* Ru(0001) with hcp-site O at one-quarter-monolayer coverage in a (2×2) arrangement, band of the rock of CH3 bonded to Si (mixed with the antisymmetric Si-C stretch of CH3 bonded to Si; the 2nd highest in wavenumber of 3 such; 2 modes per cell) at the reacting site after the step SiMe3(NMe2) → SiMe3* + NMe2*, lateral cell size 1.0 nm²: DFT-PBEsol (remark: such values missed their lab check in r2SCAN+rVV10; the product may have lower forms) ω_harm (intensity-weighted mean) 734 cm⁻¹
* hydroxylated alpha-Al2O3 (0001) carrying 15.3 × 10¹⁴ bridging OH/cm², band of the umbrella of CH3 bonded to Si (3 modes per cell) at the reacting site before the step O-SiMe3* + AlMe3 → O-AlMe2* + SiMe4 (earlier: SiMe3(NMe2) binds at O-H and loses NMe2 as HNMe2), lateral cell size 1.4 nm²: rev-vdW-DF2 (remark: such values missed their lab check in r2SCAN+rVV10) ω_harm (intensity-weighted mean) 1217 cm⁻¹
* HfZrO4 (Pc), C on O's site next to W on Hf's site, polar orthorhombic phase, Hf and Zr in alternate (001) planes, charge -2, at a 4-fold site of O, C1 symmetry, local vibrational mode: the only one, mainly a stretch of W-C: PBEsol at r2SCAN's lattice (remark: its lab check passed, but had no case like this) ν_harm 911 cm⁻¹
* α-cristobalite SiO2(101) slab bearing 4.9 single silanols (≡Si-OH) per square nanometer of surface, band of the O-H stretch of weakly hydrogen-bonded OH bonded to Si (the lower in wavenumber of 2 such; 4 modes per cell) at the reacting site before the step O-H* + HfCp2Cl2 → O-Hf(C5H5)2Cl* + HCl, lateral cell size 1.6 nm²: r2SCAN+rVV10 (remark: such values missed their lab check in r2SCAN+rVV10) ω_harm (intensity-weighted mean) 3696 cm⁻¹, ω_harm (D in place of H) 2692 cm⁻¹
* 4H-CSi, complex of P on the Si site and S on the C site, 4H polytype, charge +1, Cs symmetry, local vibrational mode: the highest of 3, mostly of atoms other than the defect's P, in a phonon gap: DFT-r2SCAN (remark: its lab check passed, but had no case like this) ν_harm 691 cm⁻¹, harmonic frequency with ¹³C replacing one ¹²C atom 1.80 Å from the defect's P 671 cm⁻¹
* hexagonal La2O3 (P-3m1), Al on La's site next to Si on La's site, charge -1, C1 symmetry, local vibrational mode: the 2nd highest of 7, mainly a stretch of O-Si: HSE06 at r2SCAN's lattice (remark: its lab check passed, but had no case like this; the structure may be metastable in r2SCAN) ν_harm 706 cm⁻¹
* NH2/NH-terminated β-Si3N4(10-10) (4.5 NH2 nm⁻², 4.5 NH nm⁻²), band of the bend of NH bonded to two Si (one mode per cell) at the reacting site after the step N-H* + SiMe3(NMe2) → N-SiMe3* + HNMe2, lateral cell size 1.3 nm²: DFT-PBEsol (remark: such values missed their lab check in r2SCAN+rVV10; the product may have lower forms) ν̃_harm 1255 cm⁻¹
* Si0.5Ge0.5(100) with OH at each dimer's Si site and H at its Ge site, arranged on alternate sides of the dimer row, band of the Ge-H stretch of GeH bonded to three Si (one mode per cell) at the reacting site before the step O-H* + MoO2Cl2 → O-MoO2Cl* + HCl, lateral cell size 1.2 nm²: r2SCAN+rVV10 (remark: one random arrangement of the alloy) ν̃_harm 2042 cm⁻¹, anharmonic wavenumber estimated from a Morse potential 1959 cm⁻¹, ω_harm (D in place of H) 1453 cm⁻¹
* zinc-blende AsGa, complex of Zn on the Ga site and a Li interstitial defect, charge 0, C2v symmetry, local vibrational mode: the 3rd highest of 3: RPBE at r2SCAN's lattice ω_harm (64-site cell, 1 k-point) 350 cm⁻¹
* Cu(111) with no preadsorbed species, band of the bend of CH bonded to two C and Cu (the 7th highest in wavenumber of 8 such; 2 modes per cell) at the reacting site after the step RuCp2 → Ru(C5H5)* + C5H5*, lateral cell size 0.9 nm²: DFT-PBEsol (remark: such values missed their lab check in r2SCAN+rVV10; the product may have lower forms) ω_harm (intensity-weighted mean) 706 cm⁻¹
* diamond-cubic Ge (#227), complex of substitutional Si and an O interstitial defect, at the measured lattice, charge 0, Cs symmetry, local vibrational mode: the highest of 4, shared by the defect's O and Si: DFT-r2SCAN ν_harm 1020 cm⁻¹, ω_harm (64-site cell, 1 k-point) 1022 cm⁻¹, ω_harm (defect ²⁸Si → ³⁰Si) 1013 cm⁻¹, harmonic frequency ω with the defect oxygen atom labeled as ¹⁸O instead of ¹⁶O 975 cm⁻¹
* zinc-blende AlAs (F-43m), Be on Al's site next to a vacancy of As, charge -1, Cs symmetry, local vibrational mode: the 2nd highest of 3: DFT-r2SCAN ν_harm 546 cm⁻¹, ω_harm (64-site cell, 1 k-point) 539 cm⁻¹
* rock-salt MgO, complex of B on the Mg site and F on the O site, charge -1, C1 but nearly Cs symmetry, local vibrational mode: the only one, mainly a stretch of O-B: RPBE at r2SCAN's lattice (remark: its lab check passed, but had no case like this) ν_harm 967 cm⁻¹
* Ir(111) with no preadsorbed species, band of the skeletal bend at CH bonded to two C and Ir (mixed with the rock of CH3 bonded to Pt; skeletal bend at Pt bonded to four C and three Ir; the higher in wavenumber of 2 such; one mode per cell) at the reacting site after the step Pt(MeCp)Me3 → Pt(MeCp)Me2* + Me*, lateral cell size 1.0 nm²: DFT-PBEsol (remark: such values missed their lab check in r2SCAN+rVV10; other bonds also changed, which the equation doesn't show; the product may have lower forms) ν̃_harm 771 cm⁻¹
* amorphous InGaZnO4 with 6.9 OH per nm², band of the O-H stretch of hydrogen-bonded OH bonded to two Zn (one mode per cell) at the reacting site after the step O-H* + Si(OEt)4 → O-Si(OEt)3* + EtOH, 1.2 nm² cell: DFT-PBEsol (remark: such values missed their lab check in r2SCAN+rVV10; one small patch, and a learned potential made the glass; the product may have lower forms) ν̃_harm 3354 cm⁻¹
* Rh(111) with no preadsorbed species, band of the in-plane vibration of H bonded to three Rh (the higher in wavenumber of 2 such; one mode per cell) at the reacting site after the step H2O → OH* + H* (H2O dissociates at a bond to H), lateral cell size 1.0 nm²: DFT-PBEsol (remark: such values missed their lab check in r2SCAN+rVV10; the product may have lower forms) ν̃_harm 818 cm⁻¹